Calculated properties

crystal & space group & theory & mean atomic volume [Å³/atom] \\
\hline
CuCd$_2$NpO$_6$ & C2/m, monoclinic & r²SCAN & 13.1 \\